Calculated properties

Task: estimate the r²SCAN+rVV10 result for wurtzite GaN with Be on 12.5% of the cation sites and Sn on 12.5% of the cation sites (stress-free, one quasi-random Ga36Be6Sn6N48 cell) (remark: this method missed its lab check).
Answer: basal-plane high-frequency permittivity ε∞,11, 3 ∥ c 5.67 and ε∞ parallel to c 5.90

Task: estimate the r²SCAN+rVV10 result for wurtzite AlN with 4.17% Mg and 4.17% Hf on the cation sublattice (zero pressure, one Al44Mg2Hf2N48 SQS) (remark: this method missed its lab check).
Answer: basal-plane high-frequency permittivity ε∞,11, 3 ∥ c 4.33 and ε∞ parallel to c 4.54